Simulation summary

With DFT (r2SCAN), we obtain for the (1 0 0) surface plane of Np2Ni2In [P4/mbm] (film thickness 7.0 Å) (remark: not the ground state) a magnetic moment of 1.57 Bohr magnetons per atom.
With r²SCAN+rVV10, we obtain for the (1 0 0) surface plane of Sr2MnO3Cl [P4/nmm] (film thickness 3.9 Å) a magnetic moment of 0.57 Bohr magnetons per atom.
With rVV10, we obtain for VPtS2Se2 [C2/m] a magnetic moment of 0.19 Bohr magnetons per atom.
With HISS, we obtain for the (0 1 0) surface plane of double perovskite Sr2CeIrO6 (film thickness 8.8 Å) a magnetic moment of 0.10 Bohr magnetons per atom.
Calculations on CrAsSe [P213] with DFT (PBEsol) yield a magnetic moment of 1.00 Bohr magnetons per atom.
Calculations on the (100) surface of CrAs2 [Cmc21] (9.1 Å film) with DFT (r2SCAN) yield a magnetic moment of 0.92 Bohr magnetons per atom.
With DFT (PBEsol), we obtain for the (0001) surface plane of Fe2Ga3 [P-3m1] (film thickness 4.9 Å) a magnetic moment of 0.69 Bohr magnetons per atom.
With BEEF-vdW, we obtain for NbVCrCo [I4/mmm] a magnetic moment of 0.27 Bohr magnetons per atom.